Calculated properties

formula, space group, case, method, remark, ballistic conductance [G₀], Sharvin conductance per unit cross section G_Sh/A [×10¹⁵ S/m²], area-normalized ballistic conductance relative to bulk, (σ/τ)/(σ/τ)_bulk at equal constant τ
RhSi (rhodium monosilicide), No. 198, "isolated [100] wire in vacuum, 1.06 nm in diameter,, 32 atoms per repeat, as Rh16Si16, 300 K, current along the wire", PBEsol + non-self-consistent spin-orbit coupling on rescaled r2SCAN geometries, not checked against measurements, 2.89, 0.256, 2.68, 1.98